Simulation summary

Compound; System; Theory; Remark; Sole stable charge state q [e]
ZnO; substitutional fluorine impurity at the oxygen site; HSE; shallow levels aren't counted; 1
anatase TiO2; oxygen divacancy; HSE; shallow levels aren't counted; 4